Computed values

crystal, space group, case, functional, remark, result
orthorhombic Ca₂SnO₄, Pbam, "Mo_Ca defect, on 1 of 8 sublattice sites", DFT (r2SCAN), doubtful: the result may have an error that comes from the set-up or the analysis, "doped-site bond distance d_avg, averaged over the 7 nearest neighbours 2.332 angstrom"
B20 NiSi, P213, "Pb substituting for Ni, 6.25% Pb", DFT (r2SCAN), -, "doped-site bond distance d_avg, averaged over the 7 nearest neighbours 2.879 angstrom; volume change per atom 10.45 %"
triclinic InAuZrTe₃, P1̄, "Zn_In defect, on 1 of 6 sublattice sites", DFT (PBEsol), doubtful: a label or description may not fit the structure that was computed, "doped-site bond distance d_avg, averaged over the 7 nearest neighbours 3.199 angstrom"
monoclinic Y2O3, C2/m, "Sc substituting for Y (site 1 of 3), 1 in 18", DFT (r2SCAN), doubtful: the result may have an error that comes from the set-up or the analysis, "doped-site bond distance d_avg, averaged over the 7 nearest neighbours 2.368 angstrom"